Computed values

Task: estimate the r2SCAN result for MoPuB4 (100) [Pbam, #55] (terminated by B (out of PuMoB2), with B, PuMoB (out of PuMoB2) and B beneath).
Answer: Δz of surface B (positive away from the slab center) -0.33 Å

Task: estimate the r2SCAN result for Sc4GeSe3 (100) [I4/mmm, #139] (Sc4GeSe3-terminated, with Sc4GeSe3 beneath).
Answer: Δz of surface Ge (positive away from the slab center) 0.16 Å and Δz of surface Se (positive away from the slab center) 0.13 Å

Q: What does r2SCAN give for Ru2NdGe2 (101) [I4/mmm, #139] (terminated by half a plane of Nd, with Ru beneath)?
A: The Δz of surface Nd (positive away from the slab center) is -0.36 Å.

Q: What does r2SCAN+rVV10 give for AlBa3O (110) [Pm-3m, #221] (terminated by half a plane of Ba, with BaAlO beneath)?
A: The Δz of surface Ba (positive away from the slab center) is -0.38 Å.